ordered CdTe0.25S0.75 in R3m, point defect V_S×, S-rich chemical potentials
functional: r²SCAN+rVV10
defect formation energy: 2.94 eV

ZnMn3Te4 in P-43m, point defect V_Te×, Te-rich chemical potentials
functional: r²SCAN+rVV10
defect formation energy: 3.63 eV

MgCd2Se3 in Imm2, point defect V_Se×, Se-rich chemical potentials
functional: r²SCAN+rVV10
defect formation energy: 3.17 eV

Ti5Si in R32, point defect V_Ti×, Ti-rich chemical potentials
functional: r2SCAN
defect formation energy: 2.02 eV

TiTaO4 in I41md, point defect V_O×, O-rich chemical potentials
functional: r2SCAN
defect formation energy: 6.65 eV

Ti8C3N2 in C2/m, neutral N vacancy, N-rich
functional: r2SCAN
defect formation energy: 4.75 eV

Hg3Al2Se6 in C2, point defect V_Se×, Se-rich chemical potentials
functional: r2SCAN
defect formation energy: 1.61 eV

Nd2AgSe in Cmcm, point defect V_Ag×, Ag-rich chemical potentials
functional: r²SCAN+rVV10
defect formation energy: 1.21 eV

ZnNi9O10 in P-1, neutral Ni vacancy, Ni-rich
functional: r²SCAN+U
defect formation energy: 3.56 eV

AgHg2AlTe4 in I-42m, point defect V_Te×, Te-rich chemical potentials
functional: r²SCAN+rVV10
defect formation energy: 1.80 eV

Al2Ge2O7 in C2/c, point defect V_O×, O-rich chemical potentials
functional: r2SCAN
defect formation energy: 3.55 eV

CaV2O6 in C2/m, point defect v_O×, O-rich chemical potentials
functional: r2SCAN
defect formation energy: 4.14 eV

Ag2O3 in Fdd2, point defect V_Ag×, Ag-rich chemical potentials
functional: r2SCAN
defect formation energy: 2.95 eV

BaBS3 in P1, point defect V_B×, B-rich chemical potentials
functional: r2SCAN
defect formation energy: 2.40 eV

Hg4SeS3 in Pmn21, neutral Hg vacancy, Hg-rich
functional: r2SCAN
defect formation energy: 1.86 eV

Ti2InN in P63/mmc, point defect V_N×, N-rich chemical potentials
functional: LDA
defect formation energy: 5.43 eV